Crystal & Symmetry & System & Functional & n-type DOS effective mass m$_{d}$* at the G₀W₀ level [m_0] \\
\hline
As1 Na1 S2 Sc2 & R$\bar{3}$m & start: r²SCAN, carriers: electrons & G₀W₀@r2SCAN, with spin-orbit coupling where it matters, at 300 K & 1.86 \\
PdZrS2 & P3m1 & - & G₀W₀@r2SCAN, with spin-orbit coupling where it matters, at 300 K & 2.51 \\
As1 In1 Mg3 Se3 & R3m & start: r²SCAN, carriers: electrons & G₀W₀@r2SCAN, with spin-orbit coupling where it matters, at 300 K & 0.14 \\
tetragonal inverse spinel magnesium orthostannate & - & start: r²SCAN, carriers: electrons & G₀W₀@r2SCAN, with spin-orbit coupling where it matters, at 300 K & 0.33 \\